DFT results

Crystal & Symmetry & System & Theory & Remark & Result \\
\hline
m-hafnia & - & at 3 GPa & WC & - & CBM effective mass 1.23 mₑ \\
BaSrZr2O6 & P4/mmm, tetragonal & - & r²SCAN & - & lattice parameter a 4.178 angstrom; c lattice constant 8.356 angstrom; mass density 5.731 g/cm³; avg. NN distance rNN 2.253 angstrom; shortest Sr–X distance (X in the first shell) 2.917 angstrom; longest Sr bond length in the first coordination shell 2.954 angstrom \\
TaCrMoC3 & P3m1, trigonal & ε_biax = +2% in the (0001) plane & GGA-PBE & - & electronic DOS in a window of about ±0.2 eV centered on the Fermi energy 0.446 states/eV per atom; near-EF spin polarization -6.53 %; maximum atom-resolved spin moment 1.615 μB; strain energy per atom 12.38 meV per atom; direction-averaged in-plane stress σip (positive for tension) 9.390 GPa \\
Y2Re4SiGeC2 & Amm2, orthorhombic & ε_biax = +0.8% in the (001) plane & GGA-PBEsol & - & lattice parameter a 7.373 angstrom; unit-cell parameter b 3.968 angstrom; c lattice constant 10.75 angstrom; mass density 11.06 g/cm³; avg. NN distance rNN 2.206 angstrom; shortest Ge–X distance (X in the first shell) 2.525 angstrom \\
Al3NP2 & P3m1, trigonal & ε_biax = -3% in the (0001) plane & B3LYP & - & theoretical smallest direct gap 1.194 eV \\
Sn2CO & R-3m, rhombohedral & - & revTPSS & - & theoretical electronic band gap 0.00 eV \\
HgAlInTe2Se2 & C2 & - & SevenNet-l3i5 (machine-learned potential) & - & heat of formation -0.46 eV atom⁻¹ \\
CdZnO2 & P3m1, trigonal & ε_biax = -1% in the (0001) plane & MACE-MPA-0+D3(BJ) (machine-learned potential) & - & volume per atom 14.1 A^3/atom \\
Na2TaNbO6 & R-3, rhombohedral & - & GGA-PBEsol & - & lattice parameter a 5.496 angstrom; c lattice constant 13.59 angstrom; mass density 5.825 g/cm³; avg. NN distance rNN 2.063 angstrom \\
Mo5W3 & Im-3m, cubic & - & GGA-PBE & - & electronic DOS in a window of about ±0.2 eV centered on the Fermi energy 0.565 states/eV per atom \\
Ta3NbC4 & Pm-3m, cubic & ε_biax = +1.6% in the (001) plane & GGA-PBEsol & doubtful: it includes the strain energy of another functional's geometry & strain energy per atom 23.32 meV per atom \\
SnPtS3Se & - & two-dimensional crystal & GGA-PBE & - & lattice parameter a 3.684 angstrom; unit-cell parameter b 6.363 angstrom; avg. NN distance rNN 2.455 angstrom; out-of-plane distance between the outermost atoms 2.817 angstrom; shortest Se–X distance (X in the first shell) 2.516 angstrom; longest Se bond length in the first coordination shell 2.708 angstrom \\